Computed values

YNbN2 in P63/mmc was studied in HSE06 (on a learned potential's structures, which DFT didn't relax again where its forces were small, with any size correction from that potential's own relaxations, and in HSE06's lattice), where its HSE06 diffusion barrier for interstitial copper along the most favourable path equals 1.789 eV.